Calculated properties

[r²SCAN, Reuss's bound at 300 K] BiAuCa (F-43m): r2SCAN-calculated K_Reuss at 300 K = 53.9 GPa
[r²SCAN, Reuss's bound at 300 K] Mg2GeO4 (Fd-3m): r2SCAN-calculated K_Reuss at 300 K = 169.7 GPa [measured: bulk modulus 179 GPa (spinel, single crystal, 298 K, adiabatic)]
[r²SCAN, Reuss's bound at 300 K] SrBi2O6 (P-31m): r2SCAN-calculated K_Reuss at 300 K = 70.3 GPa
[r²SCAN, Reuss's bound at 300 K] OsLaSi2 (P2_1/m): r2SCAN-calculated K_Reuss at 300 K = 125.2 GPa
[r²SCAN, Reuss's bound at 300 K] Au3Ag2 (P4/m): r2SCAN-calculated K_Reuss at 300 K = 120.3 GPa
[r²SCAN, Reuss's bound at 300 K] rock salt DyP: r2SCAN-calculated K_Reuss at 300 K = 89.5 GPa
[r²SCAN, Reuss's bound at 300 K] calcite-type GaBO3 (R-3c): r2SCAN-calculated K_Reuss at 300 K = 199.4 GPa
[r²SCAN, Reuss's bound at 300 K] GaVTiC (P6_3mc): r2SCAN-calculated K_Reuss at 300 K = 162.2 GPa
[r²SCAN+rVV10, Reuss's bound at 300 K] Na2Cs2B10O17 (C2/c): r2SCAN-calculated K_Reuss at 300 K = 31.9 GPa
[r²SCAN, Reuss's bound at 300 K] LiKTe (P4/nmm): r2SCAN-calculated K_Reuss at 300 K = 18.6 GPa
[r²SCAN, Reuss's bound at 300 K] Hf2Si (I4/mcm): r2SCAN-calculated K_Reuss at 300 K = 143.9 GPa